Simulation summary

Task: estimate the PBE+D3(BJ) result for the (110) surface plane of sodium sulphide in Fm-3m (20.3 Å thick film) (remark: doubtful: it includes the strain energy of another functional's geometry).
Answer: surface energy 0.61 J/m2

Q: What does DFT-LDA give for the (11-20) surface plane of InNbSi2 in R3m (5.2 Å thick film) (remark: doubtful: it includes the strain energy of another functional's geometry)?
A: The surface energy is 1.17 J/m2.

Task: estimate the DFT (PBE) result for the (100) surface plane of GaAl2As3 in I-4m2 (8.0 Å thick film) (remark: doubtful: it includes the strain energy of another functional's geometry).
Answer: surface energy 0.65 J/m2

Task: estimate the DFT-LDA result for the (010) surface plane of NbWB2 in Amm2 (6.4 Å thick film).
Answer: surface energy 4.28 J/m2